Relaxed structures from a DFT study of La on Zr's site next to Ti on Zr's site in ZrO2 (P21/c)

They can include metastable forms, forms that only their symmetry keeps from distorting, and reference structures, such as a clean host or a free molecule. Many lattices were held, and may come from another functional. Learned potentials proposed many of the starting structures, and made any amorphous part.

A supercell with the defect (1 La, 96 O, 1 Ti and 46 Zr atoms, net moment 1 μB), relaxed in HSE06:
144
Lattice="-4.2917 -10.4497 -5.2508 4.2917 -10.4497 5.2508 -11.1685 5.2249 5.2802" pbc="T T T"
Zr -3.368 -10.218 -3.719
O -4.959 -9.114 -2.712
O -4.524 -11.814 -2.464
O -4.495 -6.585 -2.492
O -7.761 -9.524 -1.866
O -2.623 -14.792 -1.822
O -2.614 -9.547 -1.84
O -2.652 -4.372 -1.822
Zr -6.064 -10.673 -1.517
Zr -6.066 -5.452 -1.513
Zr -3.83 -13.29 -1.086
Zr -8.965 -8.054 -1.092
Zr -3.823 -8.07 -1.081
O -2.158 -17.412 -0.788
O -7.26 -12.163 -0.792
O -2.139 -12.159 -0.785
O -12.424 -6.93 -0.77
O -7.257 -6.944 -0.779
O -2.112 -6.933 -0.783
O -0.215 -9.171 -0.197
O -5.387 -14.428 -0.105
O -0.234 -14.377 -0.137
O -10.531 -9.171 -0.111
O -5.38 -9.191 -0.101
O -10.515 -3.952 -0.115
O -5.415 -3.971 -0.099
O -0.232 -3.958 -0.118
O -0.112 -19.461 0.014
O -4.935 -11.731 0.15
O -10.08 -6.494 0.13
O -4.924 -6.508 0.133
O -3.056 -13.968 0.806
O -8.197 -8.739 0.795
O -3.041 -8.746 0.796
O -13.263 -3.541 0.81
O -8.208 -3.492 0.823
O -3.094 -3.543 0.858
Zr -1.29 -18.049 1.149
Zr -1.355 -12.854 1.109
Zr -6.502 -12.842 1.116
Zr -11.644 -7.619 1.103
Zr -6.492 -7.622 1.115
Zr -1.358 -7.569 1.081
Zr -11.622 -2.386 1.131
Zr -6.501 -2.385 1.128
Zr -1.357 -2.431 1.122
Zr 0.851 -10.239 1.361
Zr 0.919 -15.437 1.522
Zr -9.393 -10.229 1.544
Zr -9.393 -5.006 1.533
Zr 0.934 -4.999 1.52
Zr -4.249 0.233 1.513
Zr -4.248 -15.441 1.56
Zr -4.241 -10.243 1.551
Zr -4.269 -5.017 1.553
O -2.549 -16.583 1.849
O -7.676 -6.115 1.835
O -2.527 -6.12 1.849
O -2.527 -0.87 1.807
O -2.558 -11.38 1.867
O -7.685 -11.343 1.853
O -12.84 -6.137 1.862
O -7.694 -0.88 1.851
O -0.88 -9.295 2.292
O -0.68 -14.367 2.495
O -5.809 -14.32 2.521
O -10.975 -9.105 2.525
O -5.807 -9.108 2.524
O -10.941 -3.88 2.507
O -5.816 -3.88 2.525
O -0.651 -3.937 2.513
O -5.81 1.343 2.503
O -0.216 -11.835 2.743
O -10.502 -6.572 2.749
O -5.357 -17.02 2.759
O -5.36 -11.787 2.773
O -10.492 -11.731 2.789
O -0.228 -6.724 2.83
O -5.356 -6.579 2.762
O -10.508 -1.332 2.78
O -5.355 -1.333 2.756
O 1.047 -9.297 3.274
O -8.622 -14.768 3.44
O -3.483 -14.778 3.439
O -3.483 -9.564 3.448
O -8.625 -9.541 3.424
O -8.629 -4.331 3.434
O -8.645 0.927 3.435
O -3.487 -4.356 3.452
Zr -6.926 -15.892 3.741
Zr -12.059 -10.636 3.747
Zr -6.905 -10.648 3.746
Zr -12.089 -5.463 3.719
Zr -1.762 -5.475 3.739
Zr -6.918 -5.446 3.743
Zr -6.931 -0.201 3.731
Zr -1.752 -10.681 3.764
Zr -12.08 -0.208 3.751
Zr -9.809 -2.827 4.15
Zr -4.676 -13.271 4.172
Zr 0.444 -13.323 4.169
Zr -9.771 -13.246 4.179
Zr -9.821 -8.059 4.159
Zr -4.674 -8.06 4.171
Zr -4.672 -2.843 4.162
Zr -9.872 2.436 4.166
Ti 0.519 -7.856 4.371
O -8.111 -6.952 4.449
O 2.135 -12.343 4.513
O -2.958 -12.169 4.484
O -8.101 -12.13 4.493
O -2.962 -6.941 4.485
O -8.118 -1.693 4.467
O -1.052 -9.111 5.111
O -6.244 -3.951 5.138
O -6.242 -9.165 5.156
O -10.989 -6.505 5.345
O -10.979 -11.661 5.399
O -5.771 -11.704 5.396
O -0.642 -11.703 5.389
O -5.79 -6.481 5.372
O -0.587 -6.509 5.397
O -10.943 -1.26 5.419
O -5.784 -1.259 5.386
O -10.922 3.93 5.491
O 1.306 -8.759 5.953
O -9.049 -3.51 6.047
O -9.068 -8.736 6.057
O -3.91 -8.728 6.064
O -3.912 -3.499 6.054
O -9.058 1.697 6.064
Zr -7.362 -7.581 6.376
Zr -2.207 -7.624 6.362
Zr -7.338 -2.365 6.356
Zr -5.119 -10.207 6.808
Zr -5.115 -5.002 6.802
O -8.663 -6.118 6.977
O -8.552 -11.353 7.113
O -3.382 -6.102 7.093
O -8.542 -0.899 7.126
O -6.591 -3.758 7.748
O -6.706 -9.107 7.783
O -6.202 -6.582 7.96
La -7.994 -5.268 9.077
